Computed values

| Compound | Case | Method | Remark | σ(E_f) over sites, q = -1 [eV] |
|---|---|---|---|---|
| interstitial Cl in a-InGaZnO4 at a reduced density of 5.53 g/cm³ | electron chemical potential at the CBM, ½Cl2 as the reservoir | HSE | a learned potential made the glass; not checked against measurements | 0.34 |